First-principles data

When the reaction N-H* + Hf(OtBu)4 → N-Hf(OtBu)3* + tBuOH (Hf(OtBu)4 = tetrakis(tert-butoxo)hafnium) at a full inhibitor layer of acetylacetone (enol) (bound by Hacac + NH2* → C5H7O2* + NH3; 3.4 per nm²) on amorphous Si3N4 with 4.3 NH2 and 4.3 NH per nm² (1.16 nm² cell) is calculated with optB88-vdW//r²SCAN+rVV10 (remark: not checked against measurements; from a constrained structure, not a true saddle; its edge-sharing tetrahedra may be unusually reactive; one patch of a glass that a learned potential made; other bonds change too; the slab has a lower form), the transition-state energy relative to the separated reactants is 6.76 eV and the shift of the transition-state energy by the inhibitor, inhibited less uninhibited surface, each at its best site is 7.88 eV.

When the reaction O-H* + MoCl5 → O-MoCl4* + HCl at a full inhibitor layer of hexafluoroacetylacetone (enol) (bound by Hhfac + OH* → C5HO2F6* + H2O; 2.7 per nm²) on OH-terminated amorphous Al$_2$O$_3$ (7.2 OH nm⁻²) (1.11 nm² periodic slab model) is calculated with HSE06-D3(BJ)//r²SCAN+rVV10 (remark: not checked against measurements; one patch of a glass that a learned potential made; the slab has a lower form), the transition-state energy relative to the separated reactants is 1.97 eV, the transition-state energy relative to the adsorbed state is 2.44 eV, the shift of the transition-state energy by the inhibitor, inhibited less uninhibited surface, each at its best site is 3.42 eV, the ΔE$_{rxn}$ (separated reactants → adsorbed products) is 1.50 eV and the reaction energy from the separated reactants to the separated products is 0.90 eV.

We ran r²SCAN+rVV10 on the reaction Mo(CO)6 → Mo(CO)5* + CO* at a full inhibitor layer of bis(dimethylamino)dimethylsilane (bound by SiMe2(NMe2)2 → SiC4H12N* + C2H6N*; 1.3 per nm²), less one molecule per cell, on bare tungsten(110) (1.48 nm² periodic slab model) (remark: not checked against measurements; an unconfirmed saddle) and found that its transition-state energy relative to the separated reactants is -5.23 eV, its transition-state energy relative to the adsorbed state is 0.01 eV and its shift of the transition-state energy by the inhibitor, inhibited less uninhibited surface, each at its best site is 0.37 eV.

When the reaction O-H* + HfCp2Me2 → O-Hf(C5H5)2Me* + CH4 (HfCp2Me2 = bis(cyclopentadienyl)dimethylhafnium) at a full inhibitor layer of acetic acid (bound by AcOH + OH* → C2H3O2* + H2O; 3.4 per nm²) on OH-terminated amorphous SiO$_2$ (4.1 OH nm⁻²) (1.45 nm² periodic slab model) is calculated with ωB97M-V//r²SCAN+rVV10 (remark: not checked against measurements; one patch of a glass that a learned potential made; the slab has a lower form), the transition-state energy relative to the separated reactants is 0.86 eV, the transition-state energy relative to the adsorbed state is 1.76 eV and the shift of the transition-state energy by the inhibitor, inhibited less uninhibited surface, each at its best site is 1.52 eV.

When the reaction [C2H3O2]* + AlMe2(OiPr) → Me* + [C2H3O2]AlMe(OiPr)* (AlMe2(OiPr) = isopropoxodimethylaluminium) at a full inhibitor layer of acetic acid (bound by AcOH → C2H3O2* + ½ H2; 6.7 per nm²) on bare copper(111) (1.48 nm² periodic slab model) is calculated with rev-vdW-DF2//r²SCAN+rVV10 (remark: not checked against measurements; from a constrained structure, not a true saddle), the transition-state energy relative to the separated reactants is 0.22 eV and the transition-state energy relative to the adsorbed state is 0.64 eV.

We ran PBE0-D3(BJ) on r²SCAN+rVV10 geometries on the reaction Al-N + H2O → Al-OH + H-N of one molecule with one Al-N bond in Al$_3$O$_3$N in the amorphous state (single typical site, bond length 1.82 Å, target Al coordination: 2 O and 2 N, leaving N coordination: 4 Al, angles to the bond at N: 106°, 115°, 127°) (remark: barely checked against measurements; a learned potential made the glass; other bonds change too; probably about 0.2 eV too low, to judge by coupled cluster on molecules; the search is unsure in glasses with a metal; the attacked bond doesn't fully break) and found that its energy of the transition state with respect to the separated reactants (free molecule and glass) is 1.83 eV.

We ran rev-vdW-DF2//r²SCAN+rVV10 on the reaction HfCp2Cl2 → C10H9Cl2Hf* + H* (by C-H scission; HfCp2Cl2 = dichlorobis(cyclopentadienyl)hafnium) on bare Mo(110) (1.12 nm² cell) (remark: r2SCAN+rVV10 missed its lab check on barriers; from a constrained structure, not a true saddle) and found that its transition-state energy relative to the separated reactants is -2.29 eV.

When the reaction RuO4 → RuO3* + O* at a full inhibitor layer of trimethoxy(propyl)silane (bound by Si(nPr)(OMe)3 → SiC5H13O2* + CH3O*; 1.7 per nm²) on bare TiN(100) (1.78 nm² cell) is calculated with optB88-vdW//r²SCAN+rVV10 (remark: not checked against measurements; an unconfirmed saddle; other bonds change too), the transition-state energy relative to the separated reactants is -10.27 eV and the shift of the transition-state energy by the inhibitor, inhibited less uninhibited surface, each at its best site is -4.21 eV.

We ran optB88-vdW//r²SCAN+rVV10 on the reaction Ru(EtCp)(NC4H4) → Ru(EtCp)* + NC4H4* (Ru(EtCp)(NC4H4) = (ethylcyclopentadienyl)(pyrrolyl)ruthenium) on bare cobalt(0001) (0.84 nm² periodic slab model) (remark: r2SCAN+rVV10 missed its lab check on barriers; from a constrained structure, not a true saddle) and found that its transition-state energy relative to the separated reactants is -1.88 eV.

We ran rev-vdW-DF2 on r²SCAN+rVV10 geometries on the reaction B-N + NH3 → B-NH2 + H-N of one molecule with one B-N bond in threefold-coordinated (sp²) amorphous BN (attack on B bonded to 3 N, cleaving one typical 1.5 Å bond to N that links 3 B, at 114° and 115° to that bond) (remark: barely checked against measurements; the glass is a bond-switching model; probably about 0.2 eV too low, to judge by coupled cluster on molecules; the highest of 2 saddles) and found that its energy of the transition state with respect to the separated reactants (free molecule and glass) is 2.06 eV.

We ran r²SCAN+rVV10 on the reaction Si-O + HCl → Si-Cl + H-O of one molecule with one Si-O bond in organosilicate glass (SiCOH) with one methyl group to three Si (modelled as Si30C10O55H30) (at one 1.62 Å bond picked as typical, with the attacked Si bonded to 4 O, and the leaving O to 2 Si at an angle of 132° to the bond) (remark: barely checked against measurements; the glass is a bond-switching model; probably about 0.2 eV too low, to judge by coupled cluster on molecules; the highest of 2 saddles) and found that its energy of the transition state with respect to the separated reactants (free molecule and glass) is 1.44 eV and its activation energy relative to the molecule's lowest-energy state next to the bond is 1.79 eV.

When the reaction Si-F + HF → Si-F + HF of one molecule with one Si-F bond in 7 at.% F-doped silica glass (SiOF) modeled as Si$_{36}$F$_8$O$_{68}$ (minimum from a search over such bonds) is calculated with rev-vdW-DF2 on r²SCAN+rVV10 geometries (remark: barely checked against measurements; the glass is a bond-switching model; probably about 0.2 eV too low, to judge by coupled cluster on molecules), the energy of the transition state with respect to the separated reactants (free molecule and glass) is 0.95 eV.

We ran rev-vdW-DF2//r²SCAN+rVV10 on the reaction Ru(EtCp)(NC4H4) → Ru(EtCp)* + NC4H4* (Ru(EtCp)(NC4H4) = (ethylcyclopentadienyl)(pyrrolyl)ruthenium) at a full inhibitor layer of (dimethylamino)trimethylsilane (bound by SiMe3(NMe2) → SiC5H14N* + ½ H2; 1.9 per nm²), less one molecule per cell, on bare ruthenium(0001) (1.57 nm² periodic slab model) (remark: not checked against measurements; from a constrained structure, not a true saddle) and found that its transition-state energy relative to the separated reactants is -1.07 eV, its transition-state energy relative to the adsorbed state is 0.93 eV and its shift of the transition-state energy by the inhibitor, inhibited less uninhibited surface, each at its best site is 2.10 eV.

When the reaction Hf-N + H2O → Hf-OH + H-N of one molecule with one Hf-N bond in amorphous Hf2Si2O5N2 (at one 2.08 Å bond picked as typical, with the attacked Hf bonded to 5 O and 2 N, and the leaving N to 1 Si and 2 Hf at angles of 106° and 122° to the bond) is calculated with r²SCAN+rVV10 (remark: barely checked against measurements; a learned potential made the glass; other bonds change too; probably about 0.2 eV too low, to judge by coupled cluster on molecules; the search is unsure in glasses with a metal; the attacked bond doesn't fully break), the energy of the transition state with respect to the separated reactants (free molecule and glass) is 0.78 eV.

We ran rev-vdW-DF2//r²SCAN+rVV10 on the reaction Ru(EtCp)2 → C14H17Ru* + H* (by C-H scission; Ru(EtCp)2 = bis(ethylcyclopentadienyl)ruthenium) at a full inhibitor layer of acetic acid (bound by AcOH + OH* → C2H3O2* + H2O; 5.7 per nm²) on wurtzite CoO(0001) with 5.7 bridging OH per nm² (a model of cobalt's native oxide) (1.40 nm² cell) (remark: not checked against measurements; a higher saddle may lie on the way; this method nearly closes the oxide's gap) and found that its transition-state energy relative to the separated reactants is 2.07 eV, its transition-state energy relative to the adsorbed state is 2.62 eV and its shift of the transition-state energy by the inhibitor, inhibited less uninhibited surface, each at its best site is 1.87 eV.

We ran r²SCAN+rVV10 on the reaction Si-OH + H2O → Si-OH + H2O of one molecule with one Si-OH bond in amorphous SiO$_2$ (OH/Si = 1/6, modeled as Si$_{36}$O$_{75}$H$_6$) (at a 1.6 Å scissile bond chosen as representative, where the attacked silicon has 4 O ligands and the leaving oxygen binds 1 H and 1 Si at 126° to the bond) (remark: barely checked against measurements; the glass is a bond-switching model; probably about 0.2 eV too low, to judge by coupled cluster on molecules) and found that its energy of the transition state with respect to the separated reactants (free molecule and glass) is 0.81 eV.